First-principles data

Calculations on CrPaSb2O8 (space group Cmmm) with hybrid DFT (HSE06) yield a sizes of the largest moments within atomic spheres (Cr) of 2.56 μB.
With r2SCAN+rVV10, we obtain for Ba7As3 (space group P63mc) (remark: metallic, and in good metals electrons carry most of the heat) a bulk over shear modulus of 1.71, a longitudinal sound speed of 2.76 km/s, a transverse sound speed of 1.58 km/s, a mean sound speed of 1.76 km/s, a Debye temperature of 150 K and a minimum lattice thermal conductivity of 0.27 W/(m K).
Calculations on Au4Sn2Bi3 (space group C2/m) with r2SCAN+rVV10 yield a reflectance (450 nm) of 81 %, a reflectance (550 nm) of 79 %, a reflectance (633 nm) of 81 % and a reflectance (650 nm) of 81 %.
Calculations on ScRh3Si2 (space group Imma) with DFT (r2SCAN) yield an elastic constant (C11) of 404 GPa, an elastic constant (C12) of 117 GPa, an elastic constant (C13) of 118 GPa, an elastic constant (C22) of 322 GPa, an elastic constant (C23) of 90.6 GPa and an elastic constant (C33) of 264 GPa.
With r2SCAN+rVV10, we obtain for CsGaGeSe3 (space group Cmcm) an electrons per atom (filled shells, Cs 5p) of 6.0, a band centre from the valence band top (filled shells, Cs 5p) of -9.18 eV, an electrons per atom (filled shells, Ga 4s) of 1.0, a band centre from the valence band top (filled shells, Ga 4s) of -7.86 eV, an electrons per atom (filled shells, Ga 4p) of 1.7 and an electrons per atom (filled shells, Ge 4s) of 1.9.
With r2SCAN+U, we obtain for alpha-VO(TeO3) a net magnetic moment of 0.17 μB/atom.
With DFT (r2SCAN), we obtain for Ac3CmZr4O14 (space group R-3m) an effective density of valence states at 300 K of 7.8e+20 per cm³, a distance to the next valence band of its spin of 0.33 eV and a distance to the valence top of the other spin of 0.71 eV.
Calculations on vanadium dioxide (VO2) (space group Pca21) with r2SCAN+U yield an electron density of states mass of 2.1 m_e, an effective density of conduction states at 300 K of 7.4e+19 per cm³, a distance to the next conduction band of its spin of 0.00 eV, a distance to the conduction bottom of the other spin of 1.01 eV, a hole mass of 2.3 m_e and a hole density of states mass of 3.2 m_e.